First-principles data

Calculations on Sr2RuNbO6 (Fm-3m) with PBEsol+DMFT yield a largest lasting moment of a d shell in the paramagnet of 0.796 μB, a largest instantaneous moment of a d shell of 1.406 μB and a mass enhancement of the quasiparticles of 2.794.

With PBEsol+DMFT, we obtain for FeCo4 (I4/m) a largest lasting moment of a d shell in the paramagnet of 1.598 μB, a largest instantaneous moment of a d shell of 2.290 μB and a mass enhancement of the quasiparticles of 2.352.

Calculations on TiFe2Ga (P4/mmm) with PBEsol+DMFT yield a largest lasting moment of a d shell in the paramagnet of 0.373 μB, a largest instantaneous moment of a d shell of 1.727 μB and a mass enhancement of the quasiparticles of 1.492.

With PBEsol+DMFT, we obtain for Hf2RhAu3 (P4mm) a largest lasting moment of a d shell in the paramagnet of 0.094 μB, a largest instantaneous moment of a d shell of 1.189 μB and a mass enhancement of the quasiparticles of 1.045.

Calculations on ruthenium oxide (RuO2) (Pa-3) with PBEsol+DMFT yield a largest lasting moment of a d shell in the paramagnet of 0.537 μB, a largest instantaneous moment of a d shell of 1.679 μB and a mass enhancement of the quasiparticles of 1.685.

Calculations on CoAuCuIn (P42/mmc) with PBEsol+DMFT (remark: not the ground state) yield a largest lasting moment of a d shell in the paramagnet of 0.631 μB, a largest instantaneous moment of a d shell of 1.514 μB and a mass enhancement of the quasiparticles of 1.981.

Calculations on NbIrCo2 (Ama2) with PBEsol+DMFT yield a largest lasting moment of a d shell in the paramagnet of 0.351 μB, a largest instantaneous moment of a d shell of 1.726 μB and a mass enhancement of the quasiparticles of 1.532.

With PBEsol+DMFT, we obtain for MnRhCoAl (F-43m) a largest lasting moment of a d shell in the paramagnet of 3.547 μB and a largest instantaneous moment of a d shell of 3.715 μB.

Calculations on TiMoSe2Te2 (P3m1) with PBEsol+DMFT yield a largest lasting moment of a d shell in the paramagnet of 0.138 μB, a largest instantaneous moment of a d shell of 1.793 μB and a mass enhancement of the quasiparticles of 1.133.

With PBEsol+DMFT, we obtain for YPdAsP (P4/nmm) a largest lasting moment of a d shell in the paramagnet of 0.048 μB, a largest instantaneous moment of a d shell of 0.780 μB and a mass enhancement of the quasiparticles of 1.023.

Calculations on LiNbFeSn (F-43m) with PBEsol+DMFT yield a largest lasting moment of a d shell in the paramagnet of 0.062 μB and a largest instantaneous moment of a d shell of 1.749 μB.

Calculations on HfCr2 (Fd-3m) with PBEsol+DMFT yield a largest lasting moment of a d shell in the paramagnet of 0.172 μB, a largest instantaneous moment of a d shell of 2.038 μB and a mass enhancement of the quasiparticles of 1.229.

Calculations on CaPbCu4O6 (Pmm2) (1/1 SL) with PBEsol+DMFT yield a largest lasting moment of a d shell in the paramagnet of 0.818 μB and a largest instantaneous moment of a d shell of 0.935 μB.

With PBEsol+DMFT, we obtain for Hf4Co2NiPt (Pm) (1/1 SL) a largest lasting moment of a d shell in the paramagnet of 0.105 μB, a largest instantaneous moment of a d shell of 1.416 μB and a mass enhancement of the quasiparticles of 1.111.

With PBEsol+DMFT, we obtain for bcc molybdenum a largest lasting moment of a d shell in the paramagnet of 0.061 μB, a largest instantaneous moment of a d shell of 1.750 μB and a mass enhancement of the quasiparticles of 1.101.

Calculations on YRhIn2 (Cmcm) with PBEsol+DMFT yield a largest lasting moment of a d shell in the paramagnet of 0.000 μB, a largest instantaneous moment of a d shell of 1.147 μB and a mass enhancement of the quasiparticles of 1.024.

With PBEsol+DMFT, we obtain for Mo2CoNi (I4/mmm) a largest lasting moment of a d shell in the paramagnet of 0.444 μB, a largest instantaneous moment of a d shell of 1.753 μB and a mass enhancement of the quasiparticles of 1.575.

Calculations on cobalt metal (Co) (Fm-3m) with PBEsol+DMFT yield a largest lasting moment of a d shell in the paramagnet of 0.618 μB, a largest instantaneous moment of a d shell of 1.577 μB and a mass enhancement of the quasiparticles of 1.984.

Calculations on Ti2Ru3Sb2 (R3m) with PBEsol+DMFT yield a largest lasting moment of a d shell in the paramagnet of 0.025 μB and a largest instantaneous moment of a d shell of 1.563 μB.

Calculations on CrIrNi (P21/m) with PBEsol+DMFT yield a largest lasting moment of a d shell in the paramagnet of 0.303 μB, a largest instantaneous moment of a d shell of 2.066 μB and a mass enhancement of the quasiparticles of 1.307.

With PBEsol+DMFT, we obtain for NbPt2 (Immm) a largest lasting moment of a d shell in the paramagnet of 0.094 μB, a largest instantaneous moment of a d shell of 1.722 μB and a mass enhancement of the quasiparticles of 1.062.

With PBEsol+DMFT, we obtain for Fe4RbKSe4 (P4/nmm) (2/2 SL) a largest lasting moment of a d shell in the paramagnet of 2.655 μB and a largest instantaneous moment of a d shell of 2.842 μB.

With PBEsol+DMFT, we obtain for Mn2CoIrPt4 (P4/mmm) (1/1 SL) a largest lasting moment of a d shell in the paramagnet of 3.607 μB and a largest instantaneous moment of a d shell of 3.773 μB.

Calculations on HfTiIr (Imma) with PBEsol+DMFT yield a largest lasting moment of a d shell in the paramagnet of 0.120 μB, a largest instantaneous moment of a d shell of 1.596 μB and a mass enhancement of the quasiparticles of 1.078.